r2SCAN+rVV10 run on LaPt₄Zn (F4̄3m, No. 216), substitutional Cu on the Pt site, 1 out of 16 finished: density of states within about 0.4 eV of the Fermi energy = 0.352 states/eV per atom
hybrid DFT (HSE06) run on WCo₂Ni (P4/mmm, No. 123), substitutional Fe on the Ni site, 1 out of 8 (remark: doubtful: the average over energy may be far from the value at the Fermi level itself, and can even change the other way) finished: density of states within about 0.4 eV of the Fermi energy = 0.408 states/eV per atom
DFT-LDA run on Co3Ni2Si10 (I4/mmm), Zn substituting for Si (site 1 of 3), 10% Zn finished: density of states within about 0.4 eV of the Fermi energy = 0.348 states/eV per atom
r2SCAN+D3(BJ)-ATM run on SrAl (Cmcm, No. 63), neutral O in an interstitial position, 32 atoms per supercell finished: density of states within about 0.4 eV of the Fermi energy = 0.628 states/eV per atom